## α-cristobalite SiO2(101) at a single-silanol coverage of 4.9 groups/nm², etch step (*O)3Hf(OH) + HCl(g) → (*O)3HfCl + H2O(g) (HCl replacing OH; Hf in place of the reacting Si atom), periodic slab with a lateral area of 1.63 nm²
r2SCAN+rVV10 results
remark: the saddle covers only a later part of the step; so low a frequency is only rough
lower bound on the transition state's imaginary frequency: 89 cm-1

## Si0.5Ge0.5(100)-(2×1), with one F on each dimer atom, etch step F2(g) → F (on a further Si) + F (on the site's own Si and its neighbour Ge), with the surface's Si-Ge parted (the first reaction of F2 near the Si-Si back bond of (*Ge)(*GeF)(*Si)SiF), at a site with one Si that starts bonded to F at 1.59, Si at 2.35, Ge at 2.39 and Ge at 2.47 Å, 1.22 nm² cell
r2SCAN+rVV10 results
remark: one random arrangement of the alloy; the saddle may be that of another motion; so low a frequency is only rough
lower bound on the transition state's imaginary frequency: 64 cm-1

## 4H-SiC(0001), with one OH on each top Si atom, etch step (*C)3Si(OH) + HCl(g) → (*C)3SiCl + H2O(g) (HCl replacing OH), 0.98 nm² cell
r2SCAN+rVV10 results
remark: on the hexagonally stacked one of this polytype's two terraces; the saddle may be that of another motion; so low a frequency is only rough
lower bound on the transition state's imaginary frequency: 93 cm-1

## bare GaN(10-10), etch step (*N)2(*NCl)GaCl → the surface without it + GaCl(g) (GaCl leaving; once the site has reacted with 1 Cl2), 0.99 nm² cell
r2SCAN+rVV10 results
remark: it's only for a move to another site; the saddle may be that of another motion; so low a frequency is only rough
lower bound on the transition state's imaginary frequency: 13 cm-1